| Compound | Functional | As-Si bond length to the leaving ligand in the reactant [Å] | Total Wiberg-Mayer bond order to the dissociating ligand | Relaxed force constant of the breaking bond [N/m] | QTAIM charge of the leaving ligand in the reactant [e] | Electronic dissociation energy to unrelaxed fragments [kJ/mol] |
|---|---|---|---|---|---|---|
| gas-phase reaction AsH2(SiH3) → AsH2 + SiH3 | PBE0-D3(BJ) | 2.365 | 1.02 | 165 | 0.42 | 281 |